DFT results

MoSeTe, sheet by PBE → calculated smallest valence-to-conduction band gap at the same k-point 1.269 eV
InGaSSe (space group R3m), +3% uniaxial strain along [11-20], other dimensions held by HSE06@PBE → calculated smallest valence-to-conduction band gap at the same k-point 1.229 eV
SiSn (space group C2/m) by r2SCAN+SOC → calculated smallest valence-to-conduction band gap at the same k-point 0.536 eV
2H-copper aluminum oxide by HSEsol → calculated smallest valence-to-conduction band gap at the same k-point 4.016 eV
NaLaHf2O6 (space group P4/mmm), at 9 GPa by PBE0 → calculated smallest valence-to-conduction band gap at the same k-point 6.095 eV
SnSSe (space group R3m), uniaxial strain ε = -1.6% along [1-100] by PBE0@PBE → calculated smallest valence-to-conduction band gap at the same k-point 1.793 eV
WMo3O12, sheet by PBE → calculated smallest valence-to-conduction band gap at the same k-point 2.388 eV
ScGe2SbTe5 (space group P3m1) by GLLB-SC → calculated smallest valence-to-conduction band gap at the same k-point 0.702 eV